DFT results

PdYbZn(001) surface in Pnma, film 11.7 angstroms in thickness | DFT-r2SCAN | WF: 2.8 eV
Al<sub>2</sub>In<sub>5</sub>N<sub>2</sub>P<sub>5</sub> in Imm2, neutral missing P atom (site 5 of 5), pure-element reservoirs, 28-atom supercell | N12 (remark: doubtful: it includes the strain energy of another functional's geometry) | energy of formation: 2.2 eV
CaScSe<sub>2</sub>(100) surface in P4/nmm, film 6.0 angstroms in thickness | r²SCAN+rVV10 | WF: 2.9 eV
Cu<sub>2</sub>Mg<sub>3</sub>Rh(110) surface in P4/mmm, film 8.9 angstroms in thickness | DFT-HSE06 | calculated electronic band gap: 0.0 eV
chalcopyrite As<sub>2</sub>MgSi, Hf-on-Mg substitution, 1 of 10 replaced | PBEsol+SOC | total spin moment per cell: 1.906 Bohr magnetons | maximum local spin moment: 0.674 Bohr magnetons | maximum absolute m<sub>orb</sub> over all atomic sites: 0.082 Bohr magnetons
AgAl<sub>4</sub>InSe<sub>8</sub> in P-42m | DFT-PBEsol | formation enthalpy: -0.7 eV atom⁻¹
TaAu4 in C2/m, V substituting for Ta, 1 in 6 | DFT-HSE06 | density of states N(E) averaged over approximately E<sub>F</sub> ± 0.4 eV: 0.433 states/eV per atom | spin polarization near the Fermi level: 2.06 % | total spin moment per cell: 2.826 Bohr magnetons | maximum local spin moment: 2.623 Bohr magnetons
CrPt2Ni in P4/mmm | SevenNet-0 (machine-learned potential) | single-crystal elastic constant C44: 89.44 GPa | Poisson's ratio from the Hill-averaged bulk and shear moduli: 0.329
CdFe<sub>2</sub>O<sub>4</sub> in I4<sub>1</sub>/amd, neutral F at an interstitial site, 28 atoms/cell | r²SCAN+rVV10 | total spin moment per cell: 1 Bohr magnetons | maximum local spin moment: 3.967 Bohr magnetons
CsRbInBiI₆ in F4̄3m, #216 | DFT-HSE06 | crystallographic density D<sub>x</sub>: 4.316 g/cm3 | average nearest-neighbor distance: 3.364 Å | a-axis length: 12.61 Å | Cs–neighbour distance averaged over the 12 closest atoms: 4.460 Å | Rb–neighbour distance averaged over the 12 closest atoms: 4.460 Å
Ir<sub>8</sub>Nb(110) surface in I4/mmm, film 17.4 angstroms in thickness | HISS | calculated electronic band gap: 0.0 eV
Co<sub>2</sub>Ni<sub>2</sub>Pt<sub>3</sub> in R3m | PET-OMat-S (machine-learned potential) | single-crystal elastic constant C44: 65.66 GPa | Poisson's ratio from the Hill-averaged bulk and shear moduli: 0.319
tau-MnAl in P4/mmm, Lu substituting for Mn, 1 in 16 | DFT-r2SCAN | a-axis length: 2.748 Å | lattice constant c: 3.721 Å | average distance from the dopant site to its 12 nearest neighbors: 2.823 Å | lattice volume change on a per-atom basis: 4.805 %
MgCd2Se3 in Cm, As substituting for Se (site 2 of 6), 1 in 12 | DFT-HSE06 (remark: doubtful: the run may have ended in a false, metastable or unconverged electronic or spin state) | calculated maximum bandgap in the neighbourhood of the Fermi energy: 1.468 eV | total spin moment per cell: 0.000 Bohr magnetons | maximum local spin moment: 0.000 Bohr magnetons
F<sub>6</sub>LiRbRu in P312 | DFT-PBEsol (remark: without LO-TO splitting) | top zone-centre optical mode: 585 1/cm
BiF<sub>2</sub>O<sub>2</sub>Y in P-4m2, neutral Y-on-Bi antisite, pure-element reservoirs, 24-atom supercell | BLYP (remark: doubtful: it includes the strain energy of another functional's geometry) | energy of formation: -7.2 eV